Computed values

Cu (space group Fm-3m), adsorbed atomic H on the (111) surface, unreconstructed, with the A step (close-packed, with a square microfacet), on the vicinal (557) surface with terraces 12.4 Å wide, one H per 7.6 Å of step, with H at the step, bonded to 2 Cu of the step's edge and 2 Cu of the step's foot | PBEsol (remark: not checked against measurements; on a coarse k-mesh; may be a saddle) | E − E(most stable step site) 0.22 eV